| formula | system | functional | remark | result |
|---|---|---|---|---|
| amorphous In-Zn oxide (In:Zn = 1:2) | Zn atom (with a share of the trapped electrons; neighbours O at 1.95, 1.96 and 2.01 Å; nearest metal In at 2.65 Å; 2.09 Å from the defect) at an O vacancy (charge 0; the missing O was bonded to 2 In and 2 Zn; nearest metals In at 1.7 Å, Zn at 2.1 Å, Zn at 2.4 Å, In at 2.6 Å and Zn at 3.2 Å) | HSE06 on r²SCAN geometries | such values missed their lab check; a learned potential made the glass; it may ionize in a larger cell | quadrupole coupling C_Q of ⁶⁷Zn -14.0 MHz; field-gradient asymmetry η 0.12 |
| amorphous InZnO_x (In/Zn = 1/5) | Zn atom (bonded to 4 O at 1.90 to 2.10 Å), undefected host, quenched structure no. 3 | HSE06 on r²SCAN geometries | such values missed their lab check; a learned potential made the glass | quadrupole coupling C_Q of ⁶⁷Zn 20.6 MHz |
| non-crystalline In–Ga–Zn oxide with [In]:[Ga]:[Zn] = 2:1:3 | Zn atom (bonded to 5 O at 2.00 to 2.17 Å), undefected host, quenched structure no. 5 | DFT (r2SCAN) | such values missed their lab check; a learned potential made the glass | quadrupole coupling C_Q of ⁶⁷Zn 17.6 MHz; field-gradient asymmetry η 0.08 |
| amorphous InZnO_x (In/Zn = 1/3) | Zn atom (bonded to 4 O; 3.62 Å from the defect) at an O vacancy (charge +2; the missing O was bonded to 1 In and 3 Zn; nearest metals Zn at 2.1 Å, Zn at 2.1 Å, In at 2.5 Å, Zn at 2.8 Å and In at 3.3 Å) | HSE06 on r²SCAN geometries | such values missed their lab check; a learned potential made the glass | quadrupole coupling C_Q of ⁶⁷Zn 26.7 MHz |
| amorphous GaZnO_x (Ga/Zn = 1/5) | Zn atom (bonded to 4 O; 2.77 Å from the defect) at an O vacancy (charge 0; the missing O was bonded to 1 Ga and 2 Zn; nearest metals Zn at 1.6 Å, Zn at 1.6 Å, Ga at 2.4 Å, Zn at 2.7 Å and Zn at 2.8 Å) | LAK on r²SCAN geometries | such values missed their lab check; a learned potential made the glass | quadrupole coupling C_Q of ⁶⁷Zn 19.9 MHz |
| amorphous GaZnO_x (Ga/Zn = 1/2) | Zn atom (bonded to 4 O; 3.91 Å from the defect) at an O vacancy holding one H (charge -1; as H on metal; the missing O was bonded to 1 Ga and 2 Zn; nearest metals Zn at 1.4 Å, Ga at 1.6 Å, Zn at 2.3 Å, Zn at 3.2 Å and Zn at 3.3 Å) | HSE06 on r²SCAN geometries | such values missed their lab check; a learned potential made the glass; metals trap two of the electrons, and in HSE06 such forms are almost never as stable as charge +1 | quadrupole coupling C_Q of ⁶⁷Zn -24.4 MHz |
| amorphous InZnO_x (In/Zn = 2/1) | Zn atom (bonded to 5 O; 3.87 Å from the defect) at two interstitial H from a split H2 (charge 0; as one H on metal and a hydroxyl; the metals nearest to either H are Zn at 1.6 Å, Zn at 2.4 Å, In at 2.5 Å, Zn at 2.6 Å and In at 2.7 Å) | DFT (r2SCAN) | such values missed their lab check; a learned potential made the glass | quadrupole coupling C_Q of ⁶⁷Zn 16.3 MHz; field-gradient asymmetry η 0.68 |
| non-crystalline In–Ga–Zn oxide with [In]:[Ga]:[Zn] = 1:3:6 | Zn atom (bonded to 4 O; 2.55 Å from the defect) at interstitial H (charge -1; as a hydroxyl; nearest metals Zn at 2.4 Å, Ga at 2.4 Å, Zn at 2.5 Å, Zn at 2.6 Å and Ga at 2.6 Å) | LAK on r²SCAN geometries | such values missed their lab check; a learned potential made the glass; metals trap two of the electrons, and in HSE06 such forms are almost never as stable as charge +1; includes a lasting rearrangement of the glass | quadrupole coupling C_Q of ⁶⁷Zn -14.8 MHz |